YNbSi (P4/nmm)
functional: r2SCAN
ρλ product along the least favorable axis: 44.8 ×10⁻¹⁶ Ω m²
spin polarization of the current: 24 %

Nb3Fe8Ni (R3m, no. 160)
functional: r2SCAN
ρλ product along the least favorable axis: 20.6 ×10⁻¹⁶ Ω m²
spin polarization of the current: 25 %